DFT results

| crystal | symmetry | system | theory | remark | nearest-neighbour Se–Si distance, charge state +2 [Å] | magnitude of the Se displacement from its lattice site for defect charge +2 [Å] | nearest-neighbour Se–Si distance, charge state 0 [Å] | magnitude of the Se displacement from its lattice site for defect charge 0 [Å] |
|---|---|---|---|---|---|---|---|---|
| 4H-SiC | P63mc | Se on C's site, on the 2b site with 4 Si neighbours at a mean 1.88 Å | DD-RSH-CAM | this charge state isn't settled | 2.24 | 0.01 | 2.25 | 0.07 |